compound, space group, theory, ΔH_f [eV atom⁻¹]
BiCrGeO5, Pbam, DFT (r2SCAN), -1.88
Sc6Mn3Ni6RuGa2, C2/m, DFT (r2SCAN), -0.46